Na2RbRhCl6 [R3, #146] | r2SCAN meta-GGA | ΔE_f: -1.60 eV atom⁻¹
RuIrO4 [Cmmm] | DFT (PBEsol) | average volume per atom: 10.4 Å^3/atom
Ga2AlB2N5 [R3m, #160] | HISS | average volume per atom: 8.8 Å^3/atom
NaAgGa2S4 [I-4, #82] | HSE06 hybrid DFT | cell length a: 5.980 Å | ρ_calc: 3.678 g/cm^3 | mean nearest-neighbor separation: 2.377 Å